Simulation summary

According to r2SCAN+rVV10, P-3m1 Ta2C(10-10)/P63mc AlN(10-10) (remark: this method failed a lab check: work of separation) has a work per unit area to separate the interface into two free surfaces of 4.50 J m⁻². According to r2SCAN+rVV10, P42/mnm MgF2(100)/Pnma TlF3(010) has a work per unit area to separate the interface into two free surfaces of 1.18 J m⁻², a minimum interfacial distance of 2.00 Å and a potential step due to the interface dipole of 0.40 eV. At the r2SCAN+rVV10 level, Fm-3m Pd(100) on F-43m TiPtSn(100) (remark: this method failed a lab check: work of separation) shows a work per unit area to separate the interface into two free surfaces of 3.73 J m⁻². At the r2SCAN+rVV10 level, Fm-3m Co2MnAl(110)/F-43m BP(110) (remark: this method failed a lab check: work of separation) shows a work per unit area to separate the interface into two free surfaces of 3.19 J m⁻².